First-principles data

PBE gives Ga₃ScC₃ (space group P6₃/mmc, no. 194) a shear modulus (Hill average) of 118.5 GPa, a Young's modulus (Hill average) of 281.4 GPa, an elastic constant C11 of 360.8 GPa, an elastic constant C12 of 95.08 GPa and an elastic constant C13 of 57.48 GPa. PBEsol gives In3NAs2 (space group I-4m2) a shear modulus (Hill average) of 27.81 GPa, a Young's modulus (Hill average) of 73.91 GPa, an elastic constant C11 of 118.8 GPa, an elastic constant C12 of 43.84 GPa, an elastic constant C13 of 59.02 GPa and an elastic constant C33 of 88.74 GPa. PET-OMat-S (machine-learned potential) gives Sc (space group Fm-3m) a shear modulus (Hill average) of 20.46 GPa, a Young's modulus (Hill average) of 53.90 GPa, an elastic constant C11 of 63.31 GPa, an elastic constant C12 of 42.00 GPa, an elastic constant C44 of 31.62 GPa and a Poisson's ratio (Hill average) of 0.317. As measured, Sc (P63/mmc) has a shear modulus of 28.8 GPa (296 K, low reliability) and a Poisson's ratio of 0.27 (polycrystal, 298 K). As measured, Sc (α, P63/mmc) has a Young's modulus of 74.4 GPa (300 K). PET-OMAD-S (machine-learned potential) gives SnSi₅ (space group P2/m, no. 10) a shear modulus (Hill average) of 41.22 GPa, a Young's modulus (Hill average) of 104.7 GPa, a Poisson's ratio (Hill average) of 0.270, a Vickers hardness (empirical estimate) of 6.224 GPa, a longitudinal speed of sound in a polycrystal of 6.338 km/s and a transverse speed of sound in a polycrystal of 3.557 km/s.